First-principles data

[r2SCAN] ordered Mg0.75Hg0.25S in Cmmm, orthorhombic: me* = 0.25 m_e
[PET-OMat-S (machine-learned potential)] ordered Ga1.5Al0.5Se0.5TeS1.5 in Cm, monoclinic: Hill-averaged shear modulus GH = 17.39 GPa, modulus of elasticity (Hill average) = 42.18 GPa, max. Γ phonon freq. (computed cell) = 404.5 cm^-1, E_mix (ref. Ga3AlSeTe5 and Ga3AlSeS5, both Cm) = 35.10 meV atom⁻¹, Poisson's ratio (Voigt–Reuss–Hill average) = 0.213, longitudinal acoustic velocity (polycrystalline average) = 3.406 km/s
[PBEsol] Ga4AlSb5 in R3m: Hill-averaged shear modulus GH = 30.84 GPa, modulus of elasticity (Hill average) = 77.27 GPa, stiffness matrix element C11 = 98.32 GPa, stiffness matrix element C12 = 31.66 GPa, stiffness matrix element C13 = 25.97 GPa
[PBEsol] W5Au in Cmmm, on the lattice of Ta5Au: DOS near EF (about ±0.2 eV) = 0.608 states/eV per atom
[MACE-MPA-0 (machine-learned potential)] AsMoP in Cmc21, orthorhombic, -1.5% equibiaxial strain in (001): lowest ω_opt(Γ) (< 0 if imaginary) = 131.6 cm^-1
[SOGGA] ordered Mg0.5Zn0.5Se in P-4m2, tetragonal, P = 6 GPa: calculated band gap Eg = 2.09 eV
[r2SCAN] Cl2Pb in P21/m, monoclinic: εs = 19.5 [experimental value: Cl2Pb (C23, Pnma): static permittivity 33.5 (at 5 MHz)]
[PBEsol] LuNbS4 in C2/c, monoclinic (remark: doubtful: the gap is so narrow that the bands may be crossed or inverted): calculated band gap Eg = 0.04 eV
[r2SCAN+SOC] ordered In0.5Al0.5P0.75Sb0.25 in Cm, monoclinic: calculated band gap Eg = 1.06 eV
[r2SCAN] Au3B2 in R-3c, rhombohedral: mean atomic volume = 13.8 A^3/atom
[r2SCAN+D3(BJ)] AlBeGaSe4 in I-4, tetragonal: me* = 0.22 m_e
[PET-OMat-S+D3(BJ) (machine-learned potential)] S2Sc2Se in Immm, orthorhombic: formation energy from the elements = -1.93 eV/atom